Calculated properties

1. rock-salt MgO, Li_Mg–Ga_Mg, charge +1, spin 1/2, about Cs symmetry, nucleus: O with 5 Mg at 2.06 to 2.10 Å and 1 Li at 2.10 Å, 2.98 Å from the atom with the most spin, mean of 2 alike: r2SCAN on HSE06 geometries (remark: HSE06, which gave the structure, may spread the hole too far; in a test radical the isotropic part was over 25% off the all-electron value) isotropic part of the ¹⁷O hyperfine tensor -7.40 MHz, ¹⁷O dipolar hyperfine coupling T (A∥ = a_iso + 2T) -10.6 MHz
2. Ta4N3 in I4/mmm, C trapped at a vacancy of N, the lowest of the inequivalent N sites, C next to 6 Ta: RPBE on rescaled r2SCAN geometries (remark: not checked against measurements) ZPE-uncorrected E_bind(C_i–vacancy) with attraction taken as positive 0.61 eV, C–vacancy binding energy (relative to interstitial C, positive for attraction, with r2SCAN ZPE correction) 0.60 eV
3. HfZrO4 in Pc, O_i–W_Hf, polar orthorhombic phase, Hf and Zr in alternate (001) planes, charge -2, spin 1, about C1 symmetry, nucleus: W with 7 O at 1.98 to 2.28 Å, part of the defect and with the most spin: HSE06 (remark: transition-metal guests' couplings missed their lab check; the orbital term is left out, and may be large; the isotropic part lacks core polarization; in a test radical the isotropic part was over 25% off the all-electron value) b(¹⁸³W) (hyperfine tensor with A∥ = a + 2b) 9.34 MHz
4. the reaction WO2Cl2(g) + 8/3 BH3(g) → W(s) + 2/3 BCl3(g) + 2 BH2OH(g) + H2(g): RPBE//rev-vdW-DF2 (remark: this method missed its lab check, putting depositions too far uphill) electronic reaction energy ΔE_r -3.04 eV, reaction Gibbs energy at 200 °C with all gaseous species at partial pressures of 1 bar -2.71 eV, reaction Gibbs energy at 300 °C with all gaseous species at partial pressures of 1 bar -2.68 eV, reaction Gibbs energy at 400 °C with all gaseous species at partial pressures of 1 bar -2.65 eV
5. α-Ge, O_i–S_Ge, at the measured lattice, charge +1, Cs symmetry, atom: the defect's O, with 2 Ge as neighbours: r2SCAN (remark: the cell may be too small) angle between two O–Ge bonds at the central oxygen atom 133 °
6. Si(110) surface with each outermost Si atom capped by one H atom, Cl atom (bonded to Si of the surface) of reacted ClF3 (split into Cl (on Si) and 3 × F (on Si)), surface coverage 0.80 nm⁻²: PBEsol ΔSCF on r2SCAN+rVV10 geometries (remark: other products may be lower) Cl 2p3/2 core ionization energy (relative to the vacuum level of the surface with no adsorbate, calibrated using one experimental peak) 203.68 eV
7. gaseous Sn(OH)(OiPr), name: hydroxo(isopropoxo)tin: binary-encounter-Bethe (BEB) theory on G0W0 levels//ωB97X-D3(BJ) (remark: not checked against measurements) peak position of the electron-impact ionization cross section 75 eV
8. OH-covered a-Al2O3 with 7.2 OH nm⁻², reaction O-H* + TiCl4 → O-TiCl3* + HCl (first ligand exchange), 1.11 nm² simulation cell: transition-state theory on HSE06-D3(BJ)//r2SCAN+rVV10 (remark: r2SCAN+rVV10 missed its lab check on barriers; a lower path may exist; one patch of a glass that a learned potential made; other bonds change too) log k (base 10, s⁻¹) referenced to the adsorbed state, T = 100 °C 5.7, log k (base 10, s⁻¹) referenced to the adsorbed state, T = 200 °C 7.3, log k (base 10, s⁻¹) referenced to the adsorbed state, T = 300 °C 8.4, log k (base 10, s⁻¹) referenced to the adsorbed state, T = 400 °C 9.1
9. AlN (0001) growth surface, 2×2, with N adatoms and H surface coverage, reaction CH3(g) + H* → CH4(g) (abstraction by a radical) at a surface N adatom, 1.00 nm² simulation cell: r2SCAN+rVV10 zero-point vibrational energy (ZPVE) correction to the TS energy, relative to the separated reactants -0.02 eV, zero-point vibrational energy (ZPVE) correction to the reaction energy between separated reactants and separated products 0.09 eV
10. N on Si's site with added H near the SiO2/Si(001) interface, model 2, 3.1 Å on the silicon side of interface no. 1: HSE06 (remark: one site in one model; not checked against measurements) energy change on passivation, with atoms exchanged with H2 molecules and the Fermi level at the centre of the silicon band gap (negative if energy is released) -0.87 eV
11. van der Waals heterobilayer of SnS2 on GaS, antiparallel, sliding AbbA BaC → AbbA CbA, registry given bottom first, anions in caps, strained to a shared lattice constant a: optB86b-vdW (remark: not checked against measurements; this method probably binds layers somewhat too strongly) interlayer binding energy (in AbbA CbA stacking) 19.57 meV/Å², barrier to slide out of AbbA CbA stacking 16.56 meV per unit cell, sliding barrier per area (out of AbbA CbA stacking) 1.453 meV/Å², sliding barrier out of AbbA BaC stacking 13.66 meV per unit cell
12. interstitial Y in organosilicate glass (SiCOH), CH3/Si = 1/3, q = 0, ensemble mean over amorphous models, lowest-energy site in each: PBEsol on r2SCAN geometries (remark: not checked against measurements; the glass is a bond-switching model) insertion energy relative to bulk Y 0.68 eV, solution energy relative to a free Y atom -3.93 eV
13. AlN in the flat-layer P6_3/mmc-type hexagonal structure (planarity imposed), with Zn on 16.7% and Ti on 16.7% of cation sites, epitaxially strained to the (0001) plane of the wurtzite phase at -3% biaxial strain, single Al32Zn8Ti8N48 SQS: r2SCAN+rVV10 effective coordination number of aluminum 3.2, mean bond length around Al 1.772 Å, effective coordination number of zinc 3.1, mean bond length around Zn 1.856 Å, effective coordination number of titanium 3.4, mean bond length around Ti 1.839 Å
14. indium segregated at the Cu(111)∥N-terminated wz-AlN(000-1) coincidence interface, solute coverage 1 atom per 0.72 nm², 13:9 coincidence cell, 13.9° rotation, AlN strained -2.2% and -2.2%: RPBE (remark: the same calculation in r2SCAN missed its lab check; an idealized interface, with no sites tried inside the AlN; the cell's two interfaces act on each other across the thin layer; the fracture surfaces are metastable; the conductor would break within itself first; includes a transfer of charge that parted faces wouldn't have) ΔW_sep per solute atom (Rice-Wang), solute on the AlN fracture surface, negative for embrittlement -1.58 eV
15. bare (0001)-oriented cobalt surface, C atom (in C11H10Co2O5; bonded to 2 C and 2 Co) of the adsorbed product of the step CCTBA → CO* + C11H10Co2O5* (CCTBA dissociates at its Co-C bond), surface coverage 1.19 nm⁻²: r2SCAN on r2SCAN+rVV10 geometries (remark: the product may have lower forms) initial-state Bader charge of C (no core hole) -0.23 e, Q_Bader of C (final state, incl. core-hole charge) -1.20 e, adsorbate's uptake of Bader electrons in response to core ionisation (overstates the charge transfer) 0.93
16. hydroxylated w-ZnO(10-10) (3.0 terminal OH, 3.0 bridging OH and 3.0 H2O per nm²), reaction O-H* + Hf(NMe2)4 → O-Hf(NMe2)3* + HNMe2 (first ligand exchange), 1.34 nm² simulation cell: RPBE//r2SCAN+rVV10 (remark: r2SCAN+rVV10 missed its lab check on barriers; a barrierless path may exist; includes a rearrangement after desorption) overall reaction barrier, maximum energy rise from any state to a subsequent state, including product desorption 0.96 eV
17. freestanding Hf0.5Zr0.5O2 membrane with (-111) faces and 6 cation layers, derived from the monoclinic P21/c polymorph, Hf and Zr in alternate planes, bare, doped with 1 La for Hf and 1 F for O per 44 Å² cell, dopants in the outermost cation layer: PBEsol on r2SCAN+rVV10 geometries (remark: not checked against measurements) ΔE_sol for host + hexagonal La2O3 + HF → La-doped host + monoclinic HfO2 + H2O -2.215 eV per La, doping-induced change in the vacuum level difference (dopant-side surface minus opposite surface) -0.87 eV
18. amorphous Ga-Zn oxide (Ga:Zn = 1:1), O atom (bonded to 3 Ga; 2.64 Å from the defect) at an O vacancy holding one H (charge +1; as H on metal; the missing O was bonded to 2 Ga and 1 Zn; nearest metals Ga at 1.8 Å, Zn at 2.0 Å, Ga at 2.8 Å, Ga at 3.5 Å and Ga at 3.6 Å): r2SCAN (remark: not checked against measurements; a learned potential made the glass; without the cell's charged background, about 0.2 eV higher per unit of positive charge; with the core hole its sign may differ) ΔE_B(O 1s, initial state) with respect to the pristine-film O average 0.86 eV, O 1s binding energy shift without final-state effects, relative to the same atom in the absence of the defect 0.12 eV
19. ZnO (hexagonal, P63mc) with 2.78% V occupancy on the Zn site (1.2×10²¹ cm⁻³), periodic dopants in charge state q = 0, undoped lattice parameters from r2SCAN, w/o SOC: r2SCAN (remark: not checked against measurements) net magnetisation per impurity atom 2.03 μB, local magnetic moment of V 1.84 μB, magnetic moment on the atoms neighboring V 0.02 μB
20. amorphous In-Ga-Zn-O (In:Ga:Zn = 3:2:1), O atom (bonded to 1 In, 2 Ga and 1 Zn; to 1 In and 2 Ga without the defect; 3.34 Å from the defect) at an O vacancy (charge +2; the missing O was bonded to 1 In, 1 Ga and 1 Zn; nearest metals Ga at 2.1 Å, Zn at 2.1 Å, In at 2.2 Å, Ga at 3.1 Å and Ga at 3.3 Å): LAK on r2SCAN geometries (remark: such values missed their lab check; a learned potential made the glass) ¹⁷O quadrupolar coupling constant C_Q 2.08 MHz
21. amorphous In-Ga-Zn-O (In:Ga:Zn = 1:3:2), Ga atom (bonded to 5 O; to 4 O without the defect; 3.92 Å from the defect) at an O vacancy with one H 2.1 Å away (charge -1; as H on metal; the missing O was bonded to 1 In, 1 Ga and 1 Zn; the metals nearest to the vacant site are Zn at 1.5 Å, Ga at 1.6 Å, In at 2.4 Å, Ga at 3.1 Å and Zn at 3.3 Å): HSE06 on r2SCAN geometries (remark: such values missed their lab check; a learned potential made the glass; the structure isn't a minimum in HSE06; metals trap two of the electrons, and in HSE06 such forms are almost never as stable as charge +1; the sign means little, as η is near 1) quadrupole interaction constant C_Q of the ⁷¹Ga nucleus 9.2 MHz
22. SiH2Cl2* dissociation into SiHCl2* and H* on Si-terminated NiSi2(111) with 8.7 preadsorbed Cl atoms per nm², periodic surface cell of 1.15 square nanometres: harmonic transition-state theory on optB88-vdW//rev-vdW-DF2 (remark: the same calculation in rev-vdW-DF2 missed its lab check on clean surfaces' barriers; the surface itself rearranges) base-10 logarithm of the forward reaction rate constant in s⁻¹ at 200 °C -9.0, base-10 logarithm of the forward reaction rate constant in s⁻¹ at 300 °C -5.3, base-10 logarithm of the forward reaction rate constant in s⁻¹ at 400 °C -2.8, log10(reaction probability per collision from the gas) at 300 °C, site blocking by the layer ignored -18.1
23. Si-site Mn at the (113) twin boundary in the C54 phase of TiSi2, substituted atom: Si, distance to boundary plane: 0.5 Å, area per solute: 0.72 nm², axis convention: a < b < c: r2SCAN (remark: not checked against measurements; the solute relaxes over 1 Å off that site) segregation energy relative to a substitutional site in bulk TiSi2 (negative = favorable segregation) -1.15 eV
24. adsorbate-free GaN(10-10), ordered monolayer of the sulfonic acid C10H5F17O3S (R-SO3H → RSO3* + H*, R = 1H,1H,2H,2H-perfluorodecyl, H* on a surface anion): r2SCAN+rVV10 on rev-vdW-DF2 geometries (remark: not checked against measurements; a small difference, which magnifies errors) reaction energy ΔE_r per molecule inserted into the monolayer (from 2.03 to 2.43 molecules/nm², negative if downhill) -4.6 eV, reaction energy ΔE_r per molecule inserted into the monolayer (from 2.43 to 3.04 molecules/nm², negative if downhill) -5.1 eV